DFT results

ML GeS (structure type: SnS), at -1% biaxial strain, in a form with the polar displacement turned along the zigzag axis, on the polar form's lattice by PBEsol (remark: not checked against measurements) -> energy difference ΔE relative to the polar phase 76.40 meV per 4-atom cell
substitutional I at the Ir site 2.3 Å below the Al/Ir-terminated IrAl(110) surface by RPBE on rescaled rev-vdW-DF2 geometries (remark: the same calculation in rev-vdW-DF2 missed its lab check on pure metals) -> reaction energy for substituting I for Ir, consuming HI(g) and yielding ½ H$_2$(g) and Ir(s) 5.94 eV, ΔE$_{seg}$ (this site minus the equivalent site at 4.4 Å depth) -1.36 eV
clean anatase TiO$_2$(101) surface, ordered monolayer of the phosphonic acid C11H25O3P (R-PO(OH)2 → RPO3H* + H*, R = undecyl, H* on a surface anion), 3.45 molecules per nm², 2 per cell by r²SCAN+rVV10 on rev-vdW-DF2 geometries (remark: not checked against measurements) -> reaction energy per molecule relative to the uncoated surface and gas-phase molecules (negative = favorable) -3.19 eV
Cl-atom loss on electron ionization of gaseous SiHClBrI (products: SiHBrI⁺ + Cl + 2 e⁻) by B2GP-PLYP-D3(BJ)//ωB97X-D3(BJ) (remark: not checked against measurements) -> 0 K thermochemical threshold energy 11.91 eV
gaseous WCl4⁻, quartet, anion of: tungsten tetrachloride by ωB97M-V//ωB97X-D3(BJ) (remark: the doublet is spin-contaminated, so the true gap may differ much) -> doublet-state electronic energy with respect to the quartet state 0.26 eV
first transition state in the aqueous cleavage of the Si-O bond of Si(OCH3)2(CH2OC(O)(C(CH3)(=CH2)))-OCH3 by acid hydrolysis with H3O⁺, 3 further explicit waters, etchant at 1 mol/L, associative path; at this point: Si-O forms and H transfer by B3LYP-D4/C-PCM -> r(Si–O_leaving) 1.631 angstrom, imaginary frequency magnitude 156 cm^-1, d(Si–O) of the forming bond 2.352 angstrom, bond angle between the attacking and departing groups 80 degrees
[1-210]-tilt symmetric grain boundary on (10-14) in hcp-Zr by r2SCAN (remark: may include another fault beside the boundary; may depend on the cell's size) -> minimum Zr–Zr separation 2.80 angstrom
polar o-ZrO$_2$ co-doped on the cation sublattice with Al (6.25%) and Ta (6.25%), stress-free, one quasi-random Zr28Al2Ta2O64 cell, single domain, axis 1 the long one and 3 along the polarization as counted from fluorite by HSE06 (remark: not checked against measurements) -> stiffness matrix element C44 83 GPa, stiffness matrix element C55 57 GPa, stiffness matrix element C66 103 GPa
interstitial H$_2$ molecule in 10:1:1 amorphous In-Ga-Zn oxide (ratio In:Ga:Zn), mean over sites beside voids by HISS (remark: a learned potential made the glass; not checked against measurements) -> lowest single-step barrier for H$_2$ → M–H + OH (q = 0) 0.54 eV, lowest E$_m$ (single H$_2$ hop, q = 0) 1.00 eV
amorphous Si$_3$N$_4$ with surface densities of 4.3 NH$_2$ and 4.3 NH per nm², reaction [C5H7O2]* + HfCp2Cl2 → Cl* + [C5H7O2]Hf(C5H5)2Cl (HfCp2Cl2 = dichlorobis(cyclopentadienyl)hafnium) at a full inhibitor layer of acetylacetone (enol) (bound by Hacac + NH2* → C5H7O2* + NH3; 3.4 per nm²), 1.16 nm² cell, gas at 10 Pa by transition-state theory on rev-vdW-DF2//r²SCAN+rVV10 (remark: not checked against measurements; from a constrained structure, not a true saddle; its edge-sharing tetrahedra may be unusually reactive; one patch of a glass that a learned potential made; the final products' energy is unknown; the slab has a lower form; with estimated vibrations) -> log10 of the site-normalised net rate (s⁻¹) at 150 °C, parallel reactions not considered -62.6, log10 of the site-normalised net rate (s⁻¹) at 250 °C, parallel reactions not considered -51.1, log10 of the site-normalised net rate (s⁻¹) at 350 °C, parallel reactions not considered -43.3
the aqueous cleavage of the Si-Si bond of SiH2(OH)-Si(SiH3)(GeH3)2 (a cluster model of SiGe) by HF, 3 further explicit waters, etchant at 1 mol/L, associative path by LC-ωPBE-D3(BJ)/SMD//B3LYP-D4 (remark: this method missed its lab check) -> Gibbs free energy barrier at 25 °C (largest rise from the reactants or any preceding minimum) 85.8 kJ/mol, log10(k$_{Eyring}$/s⁻¹) per bond at 25 °C with 1 mol/L etchant -2.2
reaction Rh(C2H4)2(Cp)* + O* → Rh(cyclo[CCHCHCHCH])(C2H4)2* + OH* on Rh(111) precovered with 10.2 O per nm², 1.57 nm² cell by harmonic transition-state theory on optB88-vdW//rev-vdW-DF2 (remark: the same calculation in rev-vdW-DF2 missed its lab check on clean surfaces' barriers; includes a transfer of charge that depends on the cell, and is probably overstated; may be too fast, as any rise to the separated fragments isn't counted) -> log10 of the forward reaction rate per site in s⁻¹ at unit coverages and 200 °C 1.1, log10 of the forward reaction rate per site in s⁻¹ at unit coverages and 300 °C 3.1, log10 of the forward reaction rate per site in s⁻¹ at unit coverages and 400 °C 4.6
H/Si(111) at a coverage of one H on every top-layer Si atom, etch step (*Si)3SiH + CF3(g) → (*Si)3Si• + CHF3(g) (CF3• taking H), 1.15 nm² cell by RPBE//r²SCAN+rVV10 (remark: not checked against measurements) -> E$_{ads}$ = E(surface + reactant) − E(surface) − E(reactant) 0.12 eV, energy of reaction for infinitely separated reactants and products -1.18 eV, energy change on forming the adsorbed products from the separated reactants -1.09 eV, desorption energy of the gas-phase product -0.09 eV
bare (001) face of TiSi$_2$ in the C54 structure (Strukturbericht notation), HfCl4 adsorbed on a full inhibitor layer of butylphosphonic acid (bound by BuPO3H2 → PC4H10O3* + H*; 3.8 per nm²), 1.57 nm² cell by rev-vdW-DF2//r²SCAN+rVV10 (remark: not checked against measurements; the slab has a lower form) -> molecular ΔE$_{ads}$ (negative for binding) -1.09 eV
MoH2 adsorbed on Mo(321) by optB88-vdW//rev-vdW-DF2 (remark: the same calculation in rev-vdW-DF2 missed its lab check) -> formation energy using bulk molybdenum and the gas-phase H$_2$ molecule as references -0.77 eV
the reaction Mo((CH3)3CN)2(N(CH3)2)* → Mo((CH3)3CN)2* + N(CH3)2* on Mo/N-terminated β-Mo2N(001) by r²SCAN+rVV10//rev-vdW-DF2 (remark: the same calculation in rev-vdW-DF2 missed its lab check; the program warned about an electronic state) -> activation energy (E$_a$) relative to the adsorbed reactant state 0.75 eV
polar o-phase (Pca21) HfO$_2$ (011) film with 8 layers of metal ions and vacuum on both sides, polar axis c, with 3 × (O replaced by 2 F) on each face per 37 Å² cell by r²SCAN+rVV10 (remark: not checked against measurements) -> mean cation–anion bond length in cation layer 7 (numbered from the positively polarized face) 2.131 angstrom, mean cation–anion bond length in cation layer 8 (numbered from the positively polarized face) 2.050 angstrom
WSi$_2$ in I4/mmm, point defect La$_{Si}$ by r2SCAN (remark: not checked against measurements; may not be converged with the cell's size) -> dissolution energy of La with elemental bulk La and Si as reference states 5.87 eV
alpha-Al2O3 in R-3c, interstitial C, charge +1, spin 1/2, about C1 symmetry by DD-PBE0 on HSE06 geometries (remark: this charge is never the stable one) -> total spin-up minus spin-down population of the Al atoms 0.03 electrons, total spin-up minus spin-down population of the C atoms 0.73 electrons, total spin-up minus spin-down population of the O atoms 0.23 electrons
clean GaAs(111)A-2×2, reaction CBr4(g) → CBr3* + Br* (dissociative adsorption; CBr3 goes to the As atom and Br to the Ga atom) at two bonded surface atoms (bare Ga and bare As), 1.66 nm² cell by r²SCAN+rVV10 (remark: this method missed its lab check on barriers) -> activation barrier from the adsorbed state 0.26 eV, saddle-point energy relative to the separated reactants -0.36 eV, maximum uphill energy along the reaction pathway, from any state to any later one 0.26 eV
single gas-phase pair of neutral Ti and Ir atoms, lowest electronic state found, head-on collision, by centre-of-mass energy by scalar-relativistic CCSD(T) (remark: not checked against measurements; lacks spin-orbit coupling, which matters here) -> distance of closest approach at 1 eV 1.553 angstrom, distance of closest approach at 3 eV 1.512 angstrom, distance of closest approach at 10 eV 1.413 angstrom, distance of closest approach at 30 eV 1.265 angstrom, distance of closest approach at 100 eV 1.053 angstrom
substitutional Pt at the Co site 4.3 Å below the Co/Si-terminated CoSi(100) surface by rev-vdW-DF2 -> height h of Pt above the top atoms of the bare surface -4.31 angstrom, Pt offset from the lattice site 0.03 angstrom, nearest-neighbor Pt–Si distance 2.43 angstrom, nearest-neighbor Pt–Co distance 2.73 angstrom, Bader charge of the platinum atom -1.49 e, largest host-lattice atomic displacement u$_{max}$ 0.15 angstrom
sinoite (Si$_2$N$_2$O), V$_{Si}$–H$_{i}$, charge -2, spin 1/2, about C1 symmetry, nucleus: H with 1 O at 1.01 Å, part of the defect, 2.55 Å from the atom with the most spin by DD-PBE0 on HSE06 geometries -> ¹H isotropic hyperfine coupling constant 0.12 MHz, ¹H dipolar hyperfine coupling T (A∥ = a$_{iso}$ + 2T) 3.93 MHz, ∫(ρ↑ − ρ↓) dV over the atom's Voronoi cell 0.001 electrons
InGaZnO$_4$ in P2/m, point defect V$_{In}$, with its cations ordered, in its lowest form at each charge by HSE06 (remark: not checked against measurements) -> relaxation volume for q = -2, E$_F$ at the VBM 1.9 Å3, V$_{rel}$ (q = -2, E$_F$ = CBM) -5.5 Å3